Simulation summary

At the PET-OMat-S (machine-learned potential) level, a neutral In vacancy (site 2 of 3) in In3GaO6 in R3 (40-atom cell, from the pure elements) shows a defect formation enthalpy ΔHf of 7.60 eV. According to PET-OMat-S (machine-learned potential), a neutral vacant Si site (VSi) (site 6 of 13) in GeSi₁₃ in R3m (supercell of 42 atoms, under silicon-rich conditions) has a defect formation enthalpy ΔHf of 3.59 eV. According to MACE-MPA-0+D3(BJ) (machine-learned potential), a neutral vacant Mo site (VMo) (site 4 of 4) in Mo₄SSe₇ in Cm (pure-element reservoirs, 24-atom supercell) has a defect formation enthalpy ΔHf of 3.92 eV. According to SevenNet-0 (machine-learned potential), a neutral vacant O site (VO) in anti-Ruddlesden-Popper Ca₄Sb₂O in I4/mmm (pure-element reservoirs, 35-atom supercell) has a defect formation enthalpy ΔHf of 5.70 eV. At the PET-OMat-S (machine-learned potential) level, a neutral vacant Sr site (VSr) in SrTiSi₂ in Pmc2₁ (pure-element reservoirs, 32-atom supercell) shows a defect formation enthalpy ΔHf of 2.05 eV. According to DFT-LDA, a neutral O interstitial (Oᵢ) in MnV₂O₆ in C2/m (pure-element reservoirs, 27-atom supercell) (remark: doubtful: it includes the strain energy of another functional's geometry) has a defect formation enthalpy ΔHf of 0.93 eV. According to r2SCAN meta-GGA, a neutral vacant C site (VC) (next to 6 Zr) in Zr₃TiC₄ in Pm3̄m (pure-element reservoirs, 32-atom supercell) has a defect formation enthalpy ΔHf of 1.50 eV. At the DFT (PBEsol) level, a neutral vacant Mo site (VMo) (site 2 of 2) in WMoN₂ in P3m1 (pure-element reservoirs, 32-atom supercell) (remark: doubtful: it includes the strain energy of another functional's geometry) shows a defect formation enthalpy ΔHf of -0.11 eV. According to optB86b-vdW, a neutral Pb-on-S antisite (site 1 of 2) in BaPbS2O8 in Pmc21 (24-atom cell, from the pure elements) (remark: doubtful: it includes the strain energy of another functional's geometry) has a defect formation enthalpy ΔHf of 7.54 eV. At the SevenNet-l3i5+D3(BJ) (machine-learned potential) level, a neutral Te interstitial (Teᵢ) in BiSb₃S₃Te₃ in Cm (pure-element reservoirs, 30-atom supercell) shows a defect formation enthalpy ΔHf of 0.92 eV. According to PET-OMat-S (machine-learned potential), a neutral vacant Al site (VAl) (site 1 of 3) in Al₃B₅N₈ in Cm (pure-element reservoirs, 32-atom supercell) has a defect formation enthalpy ΔHf of 6.81 eV. According to DFT (PBE), a neutral vacant Ru site (VRu) (site 2 of 2) in Ru₂Si in Pnma (supercell of 24 atoms, under ruthenium-rich conditions) (remark: doubtful: it includes the strain energy of another functional's geometry) has a defect formation enthalpy ΔHf of 1.44 eV. According to DFT (PBEsol), neutral Cu at an interstitial site (Cuᵢ) in Sn₂GeSi₉ in P31m (pure-element reservoirs, 36-atom supercell) has a defect formation enthalpy ΔHf of 0.98 eV. According to rev-vdW-DF2, a neutral vacant S site (VS) in orthorhombic PdS₂ in Pbca (supercell of 24 atoms, under palladium-rich conditions) has a defect formation enthalpy ΔHf of 1.53 eV. At the PET-MAD-S 1.6 (machine-learned potential) level, a neutral Ca interstitial (Caᵢ) in BaSrCa₈ in P4/m (pure-element reservoirs, 30-atom supercell) shows a defect formation enthalpy ΔHf of 1.76 eV. At the PET-OMAD-S (machine-learned potential) level, a neutral Si-on-Ge antisite defect (SiGe) in GeSi₇ in R3 (supercell of 32 atoms, under germanium-rich conditions) shows a defect formation enthalpy ΔHf of -0.17 eV. At the PBE+D4 level, a neutral vacant O site (VO) (2-fold site) in Rb₃As₅O₉ in P31m (pure-element reservoirs, 34-atom supercell) (remark: doubtful: it includes the strain energy of another functional's geometry) shows a defect formation enthalpy ΔHf of 3.49 eV. At the DFT (PBEsol) level, a neutral vacant Ti site (VTi) in TiP₂S₆ in Fdd2 (pure-element reservoirs, 36-atom supercell) shows a defect formation enthalpy ΔHf of 6.42 eV. According to DFT (PBEsol), a neutral vacant O site (VO) (6-fold site) in Na₂Zn₂O₃ in P2₁/c (pure-element reservoirs, 28-atom supercell) has a defect formation enthalpy ΔHf of 3.99 eV. At the DFT-LDA level, a neutral Si vacancy (site 1 of 3) in SnGe2Si3N8 in Pm (28-atom cell, from the pure elements) (remark: doubtful: it includes the strain energy of another functional's geometry) shows a defect formation enthalpy ΔHf of 7.66 eV. According to GFN1-xTB (tight binding), a neutral vacancy (VRu) in fcc Ru (pure-element reservoirs, 27-atom supercell) has a defect formation enthalpy ΔHf of 0.67 eV. According to DFT (PBEsol), a neutral vacant C site (VC) in TaC in I4/mmm (C-rich chemical potentials, 32 atoms per supercell, biaxial ε∥ = -1.6% in (001)) (remark: doubtful: it includes the strain energy of another functional's geometry) has a defect formation enthalpy ΔHf of 0.79 eV. At the PET-OMat-S (machine-learned potential) level, a neutral vacant Si site (VSi) (site 1 of 2) in Mg₄SnGeSi₂N₈ in P1 (pure-element reservoirs, 32-atom supercell) shows a defect formation enthalpy ΔHf of 10.86 eV. According to DFT (PBE), a neutral Al-on-P antisite (next to 4 Al) in InAlP2 in P3m1 (32-atom cell, from the pure elements) (remark: doubtful) has a defect formation enthalpy ΔHf of 3.66 eV. At the r2SCAN meta-GGA level, a neutral vacant Si site (VSi) (site 2 of 4) in ZrTiSi₄ in Amm2 (pure-element reservoirs, 30-atom supercell) shows a defect formation enthalpy ΔHf of 0.80 eV. According to DFT (PBEsol), a neutral vacant Sn site (VSn) in CsRbSnCl₆ in F4̄3m (pure-element reservoirs, 36-atom supercell) has a defect formation enthalpy ΔHf of 7.64 eV. According to PBE+D3(BJ), a neutral vacant Zn site (VZn) in rhombohedral ZnIn₂S₄ (pure-element reservoirs, 28-atom supercell) has a defect formation enthalpy ΔHf of 3.92 eV. According to PBE+D3(BJ), a neutral S-on-W antisite defect (SW) (next to 6 Se) in W₂SSe₃ in P3m1 (pure-element reservoirs, 24-atom supercell) has a defect formation enthalpy ΔHf of 4.55 eV. According to DFT (PBE), a neutral O interstitial in TaPtS2Se2 in P-3m1 (24-atom cell, from the pure elements) (remark: doubtful: it includes the strain energy of another functional's geometry) has a defect formation enthalpy ΔHf of 0.08 eV. At the PET-MAD-S 1.6 (machine-learned potential) level, a neutral Rb interstitial (Rbᵢ) in RbBiTe₂ in P6₃/mmc (pure-element reservoirs, 32-atom supercell) shows a defect formation enthalpy ΔHf of 0.22 eV. At the DFT (PBE) level, a neutral vacant S site (VS) in WMoS₂Te₂ in P6̄m2 (pure-element reservoirs, 24-atom supercell) (remark: doubtful: it includes the strain energy of another functional's geometry) shows a defect formation enthalpy ΔHf of 3.07 eV. According to rev-vdW-DF2, a neutral vacant Mo site (VMo) in MoB₂ in P6₃/mmc (supercell of 48 atoms, under boron-rich conditions) (remark: doubtful: it includes the strain energy of another functional's geometry) has a defect formation enthalpy ΔHf of 1.90 eV.